| Compound | Symmetry | Functional | Remark | Alloy formation enthalpy from the I41/amd parent compounds SrSi2 and CaSi2 [meV/atom] |
|---|---|---|---|---|
| SrCaSi4 | P2/c | GGA-PBE | doubtful: it includes the strain energy of another functional's geometry | 5.670 |